{"compound": "Fe2NiPt3", "space_group": "#25", "method": "GGA-PBEsol", "volume [Å³/atom]": 13.3}
{"compound": "Ru2Nb3C2N3", "space_group": "Amm2", "method": "GGA-PBE", "density [g/cm³]": 8.534, "mean distance to the nearest neighbour [Å]": 2.195, "lattice constant a [Å]": 2.842, "lattice constant b [Å]": 2.930, "lattice constant c [Å]": 25.56, "mean distance from the Ru site to its 6 nearest neighbours [Å]": 2.200}
{"compound": "ordered Si2.5Ge0.5N4", "space_group": "#9", "system": "under +4.5% shear between [001] and [010]", "method": "PBE+D3(BJ)", "calculated smallest direct gap [eV]": 4.271}
{"compound": "cubic perovskite BaO3Zr", "system": "ε_biax = +2% in the (110) plane", "method": "GGA-PBEsol", "energy relative to the unstrained cell [meV/atom]": 10.79, "mean in-plane stress, positive in tension [GPa]": 5.902}